triclinic RbInBr₆ [P1, #1] | HSE06 | computed band gap: 3.21 eV